Computed values

| Compound | System | Theory | Remark | Binding energy of P to the surface with respect to gaseous PH3 minus 3/2 H2 (negative when exothermic) [eV] |
|---|---|---|---|---|
| atomic P on the Si-terminated hexagonal MoSi2(10-11) surface | 1.4 P atoms/nm², most stable site | RPBE on rescaled rev-vdW-DF2 geometries | the same calculation in rev-vdW-DF2 missed its lab check on pure metals | -0.97 |